a shorted metal-ferroelectric-metal structure of Pca2_1 ZrO2(001) with C-terminated TaC(111) as top and bottom electrodes (8 cation planes thick, rock-salt TaC strained to fit the film, abrupt single-domain model, polarization counted from cubic fluorite, at the interface that the polarization points toward) was studied in r²SCAN+rVV10 (remark: not checked against measurements; an electrode reconstructed; the film reconstructed here), where its areal density of contacts from the film's Zr to the electrode's Ta equals 20.0 per nm², its shortest length of contacts from the film's Zr to the electrode's Ta equals 2.97 Å and its mean length of contacts from the film's Zr to the electrode's Ta equals 3.69 Å.